H-terminated Si(110) (one H per surface Si atom), etch step (*Si)(*SiH)2SiH + HF(g) + HF(g) → (*Si)(*SiH)2SiF + HF(g) + H2(g) (HF replacing H, with a second HF as the proton's relay), 1.25 nm² cell | HSE06-D3(BJ)//r2SCAN+rVV10 (remark: its k-points omit Γ, so the gap may be too wide) | bottom of the slab's unoccupied states relative to vacuum at the end of the step, with any evolved gas removed: -3.18 eV